According to GW (G₀W₀@r²SCAN), a two-dimensional structure of ScSCl (Pmmn) (3L) has a calculated Eg of 4.03 eV.
At the HSE06 level, Zr2SiGeO8 (I-4m2) shows a calculated Eg of 6.53 eV.